orthorhombic B3AlP3As (Pmm2) / PET-OMat-S (machine-learned potential) / K_0 120 GPa
kesterite Cu2ZnGeS4 / DFT-PBEsol / calculated direct band gap 0.602 eV; vs measured: band gap = 1.85 eV (kesterite, direct)
orthorhombic Sr2PtO4 (Imma) / DFT (r2SCAN) / formation energy per atom -1.96 eV atom⁻¹
Hf3ZrAu4Al4 (Imm2) / hybrid DFT (HSE06) (remark: doubtful: the reference from which the result counts may be unsound) / formation energy referenced to the P-6m2 phases of ZrAuAl and HfAuAl -16.25 meV/atom
In3Ga2AlP2As4 (P1) / DFT-PBEsol / direction-averaged hole mass m_h (harmonic mean) 0.135 m_0 / G_VRH 34.54 GPa / isotropic Young's modulus in the Voigt–Reuss–Hill (VRH) scheme 88.21 GPa / maximum phonon frequency at Γ (simulation cell) 389.3 1/cm / formation energy referenced to the R3 phases of Ga5AlP2As4 and In5AlP2As4 7.358 meV/atom / ν_VRH 0.277
rhombohedral In3Ga2P2Sb3 (R3m), -1% [0001] uniaxial strain / DFT-PBEsol / calculated band gap E_g 0.00 eV
tetragonal Ta2W (I4/mmm) / DFT (r2SCAN) / Θ_D (elastic) 241.4 K
monoclinic Al3InPAsSb2 (Cm) / DFT-PBEsol / K_0 59 GPa
tetragonal GaAl4N5 (I4/m) / DFT-PBEsol / static k value 22.1
Zr2Ge2TeSe (P4mm) / SG4 / mean atomic volume 19.9 Å³ per atom
monoclinic W2SnS3Se3 (Cm) / rVV10 / mean atomic volume 22.0 Å³ per atom
monoclinic Na2LaBiSe4 (P2/m) / PET-OMat-S (machine-learned potential) / G_VRH 19.56 GPa / isotropic Young's modulus in the Voigt–Reuss–Hill (VRH) scheme 49.16 GPa / maximum phonon frequency at Γ (simulation cell) 172.0 1/cm / ν_VRH 0.257 / v_L (polycrystal) 3.390 km/s / shear sound speed (polycrystalline) 1.940 km/s